Calculations on rutile-type beryllium fluoride with DFT-PBEsol yield an energy per atom referenced to the P3121 structure of 239.5 meV per atom.